Calculated properties

1. aluminum chloride oxide (AlOCl) (space group Pca21): HSE06 hybrid DFT calculated VBM–CBM gap 5.61 eV
2. Li2Mn3CuP3 (space group Imm2): r2SCAN meta-GGA net spin moment 0.00 μB per atom
3. Ba3TeF4 (space group P4/mmm): r2SCANh enthalpy of formation -3.71 eV per atom
4. TaRuB (space group Pmma): DFT (PBE) average volume per atom 12.3 A^3/atom